Simulation summary

Q: What does PBEsol give for KRbGd₂Se₂S₂ (P2/m) (1/1 superlattice)?
A: The incompressibility is 41 GPa.